DFT results

HgB$_2$C$_8$N$_8$ (space group P-3m1, no. 164) by r2SCAN+rVV10 → E_above_hull 680 meV atom⁻¹, E$_{coh}$ per atom 5.60 eV/atom, ρ$_{calc}$ 2.31 g/cm3, heat of formation with spin-orbit effects included 0.371 eV/atom
NaPuMoO$_4$(SeO$_4$) (space group I-4, no. 82) by DFT-r2SCAN → calculated energy band gap 0.51 eV
intermetallic Cr$_4$Fe (space group C2/m, no. 12) by DFT-r2SCAN → logarithmic volume derivative of the magnetic moment 1.64, hydrostatic bulk modulus 129 GPa
intermetallic CaAg$_3$Au$_2$ (space group C2/m, no. 12) by DFT-r2SCAN → bandwidth of hyperbolic dispersion 0.00 eV, interband ε$_2$ averaged over 800–2500 nm 44